DFT results

InAgCa2 (space group P4/mmm, No. 123) / r2SCAN / mean Bader basin volume (Ca) 15.4 Å³ / mean Bader basin volume (Ag) 35.8 Å³ / mean Bader basin volume (In) 40.5 Å³
Ru2CuSr6O12 (space group C2/m, No. 12) / r2SCAN+U / nearest neighbours (Ru–O) 1.88 Å / nearest neighbours (Cu–O) 2.00 Å / nearest neighbours (Sr–O) 2.41 Å
InAgP2Se6 (space group P-31c, No. 163) / r2SCAN+rVV10 / shear modulus 16.3 GPa / Young's modulus 41.3 GPa / Poisson ratio 0.27 / density 5.14 g/cm³ / hydrostatic bulk modulus 24.7 GPa / universal anisotropy index 2.2
Al3Ca6Si8N18 (space group P1, No. 1) / r2SCAN shifted to the HSE06 gap / theoretical onset above band gap 0.04 eV / onset of direct absorption at 10 per μm 1.63 eV / direct absorption at 589 nm 2.1 per μm / efficiency of an ideal solar cell 0.5 μm thick by direct absorption 28.2 %